Calculated properties

TiHf2SSe5 (Cm), at p = 6 GPa / r2SCAN+D3(BJ) / longest center-to-vertex distance in the Se coordination polyhedron: 2.631 angstrom / ΔV/V: -11.44 %
CdBr3 (C2) / G0W0+BSE / binding energy E_b of the lowest-energy direct exciton: 2.277 eV / n_BSE(589 nm): 1.916
BiSb3P4Se4 (P1) / r2SCAN+D4 (remark: doubtful: it includes the strain energy of another functional's geometry) / E_form: -0.02 eV/atom
half-Heusler IrTiAs / DFT (r2SCAN) / minimum optical phonon frequency ω_min at the Γ point (imaginary modes negative): 200.5 cm-1
TiWCoCu (Pmmm), +1% uniaxial strain along [001] / DFT (r2SCAN) / longest center-to-vertex distance in the Ti coordination polyhedron: 2.734 angstrom
AlLiRb2F6 (P-3m1), ε_biax = -3% in the (11-20) plane / DFT (r2SCAN) / elastic strain energy: 6.831 meV per atom / mean in-plane stress (negative in compression): -2.639 GPa
Cu2GeS2Se (Imm2) / hybrid DFT (HSE06) (remark: without LO-TO splitting) / highest-frequency Γ mode without LO–TO splitting: 412 cm-1
Ni5Sn (C2/m) / DFT (r2SCAN) / theoretical density: 9.634 g/cm3 / ⟨d_NN⟩: 2.508 angstrom / length of lattice vector a: 4.418 angstrom / unit-cell parameter b: 7.746 angstrom / c: 4.379 angstrom / conventional unit cell angle β: 108.5 deg
SnSb4Te7 (P-3m1) / r2SCAN+rVV10 (remark: doubtful: the gap is so narrow that the bands may be inverted) / effective mass of electrons: 0.14 m0
Zn5Si (P-62m) / SOGGA11 / volume: 16.6 Å^3/atom
chalcopyrite CdSiAs2 (I-42d) / hybrid DFT (HSE06) / theoretical band-gap energy: 1.44 eV [experiment: band gap 1.55 eV (chalcopyrite, at Γ)]
SnGeTiO6 (P312) / evGW0@r2SCAN / theoretical band-gap energy: 4.64 eV
TlPN2 (Fd-3m) / PET-MAD-S 1.6 (machine-learned potential) / G_H: 106.7 GPa / VRH Young's modulus: 271.6 GPa / elastic stiffness c11: 285.0 GPa / elastic stiffness c12: 155.6 GPa / elastic stiffness c44: 149.2 GPa / VRH Poisson's ratio: 0.272
Pd5FeCo2 (I4/mmm) / HSEsol / density of states within about 0.2 eV of the Fermi energy: 0.312 states/eV per atom / spin polarization near E_F: -50.04 % / max. atomic spin moment m_s: 3.815 μ_B
ThCr2Si2-type Rh2BaAs2 (I4/mmm) / TM / E_form: -0.85 eV/atom
SnMnCa (P4/nmm), lattice fixed to that of CaRhSn / DFT (r2SCAN) / net magnetization: 1.45 μB/atom
WYN3 (Cmcm) / hybrid DFT (HSE06) / theoretical band-gap energy: 2.10 eV
GaCsSe2 (C2/c) / GW (G0W0 from HSE06) / theoretical lowest direct band-gap energy E_dir: 4.432 eV
MgCaCs2As2 (P-4m2) / HISS / minimum optical phonon frequency ω_min at the Γ point (imaginary modes negative): 51.76 cm-1
GaTlLi2Se4 (I-4) / PET-OMAD-S+D3(BJ) (machine-learned potential) / E_form: -0.70 eV/atom
GePb2Si2C4Sn (P1), +0.5% uniaxial strain along [001] / DFT-PBEsol / elastic strain energy: 0.251 meV per atom / uniaxial stress (+ tensile, − compressive): 1.002 GPa
ordered HgGe0.5Si0.5As2 (I-4), under uniaxial strain of -1% in the [001] direction / B1WC / elastic strain energy: 0.458 meV per atom / uniaxial stress (+ tensile, − compressive): -0.552 GPa
Fe6ZnSi (P4/mmm), on the lattice of Fe6SnSi / PBEsol+SOC / net magnetization: 1.54 μB/atom
Ga2NbMg (P4/mmm), lattice fixed to that of MgZrGa2 / DFT (r2SCAN) (remark: without LO-TO splitting) / highest-frequency Γ mode without LO–TO splitting: 281 cm-1